Ti3Rh6Fe2Co (C2/m) / PBEsol / formation energy referenced to the P4/mmm phases of TiRh2Co and TiRh2Fe: -2.245 meV atom⁻¹ / Voigt-Reuss-Hill Poisson ratio ν_VRH: 0.288 / speed of sound (longitudinal, polycrystalline): 6.156 km/s / polycrystalline transverse sound velocity: 3.359 km/s / elastic Debye temperature θD: 473.1 K